Simulation summary

- amorphous In-Ga-O with In:Ga = 1:1, 12 non-hydroxyl O atoms (those within 4 Å of the defect) at interstitial H (charge -1; as a hydroxyl; nearest metals Ga at 2.3 Å, Ga at 2.6 Å, In at 2.6 Å, In at 2.9 Å and Ga at 3.1 Å): DFT-r2SCAN (remark: not checked against measurements; a learned potential made the glass; metals trap two of the electrons, and in HSE06 such forms are almost never as stable as charge +1; includes a lasting rearrangement of the glass; without the cell's charged background, about 0.2 eV higher per unit of positive charge) mean initial-state chemical shift in O 1s binding energy with respect to the same sites in the defect-free host 0.04 eV
- amorphous Ga-Zn-O with Ga:Zn = 2:1, 12 O atoms (those within 4 Å of the defect) at an O vacancy holding one H (charge +1; as H on metal; the missing O was bonded to 3 Ga; nearest metals Ga at 1.8 Å, Ga at 1.9 Å, Ga at 2.9 Å, Ga at 3.5 Å and Zn at 3.5 Å): DFT-r2SCAN (remark: not checked against measurements; a learned potential made the glass; without the cell's charged background, about 0.2 eV higher per unit of positive charge) mean initial-state chemical shift in O 1s binding energy with respect to the same sites in the defect-free host 0.19 eV
- amorphous 2:3:1 indium-gallium-zinc oxide, 11 non-hydroxyl O atoms (those within 4 Å of the defect) at interstitial H (charge +1; as a hydroxyl; nearest metals Ga at 2.3 Å, Zn at 2.5 Å, In at 2.6 Å, Ga at 3.0 Å and In at 3.2 Å): DFT-r2SCAN (remark: not checked against measurements; a learned potential made the glass; without the cell's charged background, about 0.2 eV higher per unit of positive charge) mean initial-state chemical shift in O 1s binding energy with respect to the same sites in the defect-free host 0.14 eV
- amorphous 1:1:4 indium-gallium-zinc oxide, 9 non-hydroxyl O atoms (those within 4 Å of the defect) at interstitial H (charge +1; as a hydroxyl; nearest metals Zn at 2.4 Å, Ga at 2.4 Å, Zn at 2.6 Å, In at 2.7 Å and Ga at 2.8 Å): DFT-r2SCAN (remark: not checked against measurements; a learned potential made the glass; includes a lasting rearrangement of the glass; without the cell's charged background, about 0.2 eV higher per unit of positive charge) mean initial-state chemical shift in O 1s binding energy with respect to the same sites in the defect-free host 0.11 eV